* (101) face of alpha-cristobalite SiO2 carrying 4.9 hydroxyls per square nanometre as single silanols, O atom (in C6H18N3O3Zr; bonded to 2 O; accepting an H bond from O) of the adsorbed product of the step O-Zr(NMe2)3* + O3 → O-Zr(NMe2)2(NMeCH2-OOOH)* (earlier: Zr(NMe2)4 binds at O-H and loses NMe2 as HNMe2), θ = 0.61 nm⁻²: PBEsol ΔSCF on r²SCAN+rVV10 geometries (remark: its lab check passed, but had no case like this; the product may have lower forms; less sure, as electrons probably drifted into a level that the hole pulls down) BE(O 1s) relative to E_vac of the surface prior to adsorption (single-line experimental calibration) 540.71 eV, oxygen 1s core-electron binding energy shift (ΔCEBE) from the same level in the substrate 2.77 eV
* HfO2 (amorphous, 6.7 surface F per nm²), O atom (bonded to 2 H, and to Hf of the surface; donating an H bond to F) of intact adsorbed H2O, θ = 0.84 nm⁻²: PBEsol ΔSCF on r²SCAN+rVV10 geometries (remark: its lab check passed, but had no case like this; one small patch, and a learned potential made the glass; the surface is metastable, as it has a lower form; a bond of the surface opens) BE(O 1s) relative to E_vac of the surface prior to adsorption (single-line experimental calibration) 539.97 eV, oxygen 1s core-electron binding energy shift (ΔCEBE) from the same level in the substrate 4.19 eV
* hydroxyl-covered monoclinic ZrO2(-111) with a bridging OH density of 4.5 × 10¹⁴ cm⁻², O atom (bonded to C and Si, and to Zr of the surface) of intact adsorbed SiMe3(OMe), θ = 0.75 nm⁻²: HSE06 ΔSCF on r²SCAN+rVV10 geometries (remark: its lab check passed, but had no case like this; a bond of the surface opens) BE(O 1s) relative to E_vac of the surface prior to adsorption (single-line experimental calibration) 537.50 eV, oxygen 1s core-electron binding energy shift (ΔCEBE) from the same level in the substrate 2.87 eV
* surface-hydroxylated (0001) α-Al2O3 (areal density of bridging OH = 15.3 nm⁻²), surface O atom (bonded to 2 Al, and to Ta of the adsorbate; accepting an H bond from O; level with the adsorbate-free surface's top heavy atom) beside the adsorbed product of the step O-H* + Ta(NtBu)(NEt2)3 → O-Ta(NtBu)(NEt2)2* + HNEt2, θ = 0.73 nm⁻²: PBEsol ΔSCF on r²SCAN+rVV10 geometries (remark: its lab check passed, but had no case like this; the product may have lower forms) BE(O 1s) relative to E_vac of the surface prior to adsorption (single-line experimental calibration) 533.76 eV, oxygen 1s core-electron binding energy shift (ΔCEBE) from the same level in the substrate -0.58 eV
* hydroxylated anatase TiO2(001), with 4.7 terminal OH per nm², O atom (in CH3O3S; bonded to S) of the adsorbed product of the step OH* + MeSO3H → O3SMe* + H2O, coverage 0.78 per nm²: r²SCAN ΔSCF on r²SCAN+rVV10 geometries (remark: its lab check passed, but had no case like this; the real surface's full reconstruction is left out; the product may have lower forms) BE(O 1s) relative to E_vac of the surface prior to adsorption (single-line experimental calibration) 537.47 eV, oxygen 1s core-electron binding energy shift (ΔCEBE) from the same level in the substrate 1.82 eV, O 1s core-level shift excluding final-state screening, relative to the same line of the substrate -0.16 eV, O 1s final-state shift vs. the substrate line 1.98 eV